DFT results

scalar-relativistic MP2 predicts that an isolated pair of neutral Ti and Ge atoms (lowest electronic state found, head-on collision, by centre-of-mass energy) (remark: not checked against measurements) has a distance of closest approach (at 1 eV) of 1.833 Å, a distance of closest approach (at 3 eV) of 1.744 Å, a distance of closest approach (at 10 eV) of 1.513 Å, a distance of closest approach (at 100 eV) of 1.004 Å, a distance of closest approach (at 300 eV) of 0.757 Å and a distance of closest approach (at 1000 eV) of 0.530 Å.
scalar-relativistic ωB97M-V gives a pair of neutral Si and Cd atoms in vacuum (b = 0 trajectory on the lowest electronic state found, as a function of relative translational energy) (remark: not checked against measurements) a distance of closest approach (at 1000 eV) of 0.539 Å and a distance of closest approach (at 3000 eV) of 0.3666 Å.